Calculated properties

Formula & Symmetry & Method & V/N [Å^3/atom] \\
\hline
Cs$_3$NpSn$_2$Te$_6$ & No. 12 & r2SCAN+rVV10 & 39.7 \\